Calculated properties

compound & symmetry & system & method & remark & angle between the displacement and a ⟨110⟩ direction for the defect Si farther from its nearest P [deg] \\
\hline
zinc-blende GaP & F-43m & Si on Ga's site next to Si on Ga's site, charge 0, Cs symmetry, local vibrational mode: the 3rd highest of 6 & DFT-r2SCAN & the structure may be metastable in r2SCAN & 1 \\